Simulation summary

Compound  Space group  System  Theory  Remark  Result
Ag2 As1 P1 Sr2  P-6m2  external pressure of 3 GPa  HSE06  -  lowest ω_opt(Γ) (< 0 if imaginary) 63.71 1/cm
Mo1 Nb1 Ti1 Zn1  P4mm  -3% [001] uniaxial strain, lateral dimensions fixed  r2SCAN  without LO-TO splitting  top zone-centre optical mode 294 1/cm
P1 S3 Sn1  R-3  [11-20] axis strained uniaxially by -1%  r2SCAN+rVV10  -  lowest ω_opt(Γ) (< 0 if imaginary) 47.83 1/cm
Ag1 Al4 Ni2 Ru1  P4/mmm  -  SevenNet-0 (machine-learned potential)  -  stiffness matrix element C44 51.59 GPa; Hill-averaged Poisson ratio 0.399; speed of sound (longitudinal, polycrystalline) 5.464 km s⁻¹; polycrystalline transverse sound velocity 2.239 km s⁻¹; Debye temperature derived from elastic moduli 317.5 K
Ba1 Co1 O6 Si1  P312  -  SevenNet-l3i5 (machine-learned potential)  not the ground state  stiffness matrix element C44 26.22 GPa; Hill-averaged Poisson ratio 0.354; speed of sound (longitudinal, polycrystalline) 5.185 km s⁻¹; polycrystalline transverse sound velocity 2.463 km s⁻¹; Debye temperature derived from elastic moduli 347.1 K
cubic Laves phase ScNi2  -  -  AM05  -  calculated E_gap 0.00 eV
Cd1 Mg1 Te4 Zn2  I-42m  -  r2SCAN  -  CBM effective mass 0.13 mₑ
In2 N4 Sc1 Y1  R-3m  -  r2SCAN  -  unit-cell edge length a 3.344 angstrom; length of lattice vector c 31.82 angstrom; volumetric mass density 6.782 g/cm^3; mean nearest-neighbor separation 2.331 angstrom
Cu2PbS2Se  Imm2  -  PET-MAD-S 1.6 (machine-learned potential)  -  arithmetic mean of the Voigt and Reuss shear moduli 15.09 GPa; Young's modulus (Voigt–Reuss–Hill average) 41.93 GPa; Hill-averaged Poisson ratio 0.389; speed of sound (longitudinal, polycrystalline) 3.728 km s⁻¹; polycrystalline transverse sound velocity 1.588 km s⁻¹; Debye temperature derived from elastic moduli 190.5 K
Al2 As2 Ba1  R-3m  -  PBEsol  -  V/N 25.9 A^3/atom
Al1 Hg2 I4 In1  P1  +2.25% isotropic strain within the (001) plane  r2SCAN  -  calculated minimum direct energy gap 2.372 eV
Ru4NiAu  P4/mmm  -  WC  -  calculated E_gap 0.00 eV
Ga2 Hf1 Ti1  P4/mmm  -  optB88-vdW  -  density of states within about 0.2 eV of the Fermi energy 0.649 states/eV per atom; ⟨v_F⟩ 4.989 10⁵ m/s
stannite-type Cu2ZnSiTe4  -  -  LDA  -  V/N 25.1 A^3/atom
N2 Se1 Zr2  P6_3/mmc  +0.5% isotropic strain within the (0001) plane  r2SCAN  -  calculated E_gap 0.67 eV
Ca1 Sb1 Sn2  P4/mmm  -1.5% isotropic strain within the (001) plane  r2SCAN+D3(BJ)  -  V/N 26.1 A^3/atom
Ag2 Ca1 Se2  P-3m1  keeping the SrAg2Se2 lattice  HSE06  -  calculated minimum direct energy gap 1.434 eV
O5 Ra4 Sr1  I4/m  -  r2SCAN  without LO-TO splitting  top zone-centre optical mode 297 1/cm
Mg2 Se3 Sn2 Te1  Cm  -2% isotropic strain within the (100) plane  r2SCAN  -  lowest ω_opt(Γ) (< 0 if imaginary) 50.38 1/cm
Al3 C1 N2 Ti6  C2/m  keeping the Hf6Al3CN2 lattice  AM05  -  density of states within about 0.4 eV of the Fermi energy 0.664 states/eV per atom
Au1 In1  P2_1/m  -  PBEsol  -  V/N 20.5 A^3/atom
Al1 Cu1 Ni1 Zr1  F-43m  -  LDA  -  formation energy from the elements -0.53 eV atom⁻¹
As1 Bi4 Ga3 In2  Imm2  -  PBEsol  -  formation energy from the elements 0.03 eV atom⁻¹
Bi1 Sb3 Se4 Te2  Pm  -  PET-OMat-S+D3(BJ) (machine-learned potential)  without LO-TO splitting  top zone-centre optical mode 180 1/cm